DFT results

- SnGe₁₂Si₃ (Pm, #6): DFT-LDA formation energy 0.03 eV/atom
- 4H hexagonal Ag, sheared by +1.5% between the [11̄00] and [112̄0] axes: PET-OMat-S (machine-learned potential) energy difference ΔE with respect to the unstrained lattice 0.354 meV per atom, shearing stress 0.387 GPa
- Cd₂Hg₃S₂Se₃ (Cm, #8), biaxially strained by -3.6% in the (100) plane, cell otherwise fixed: r2SCAN meta-GGA energy difference ΔE with respect to the unstrained lattice 29.87 meV per atom, average in-plane normal stress (+ tensile, − compressive) -4.941 GPa
- SnTi₃C₂Se₂ (P3m1, #156), at 4 GPa: N12 N(E) within ~0.2 eV of EF 0.380 states/eV per atom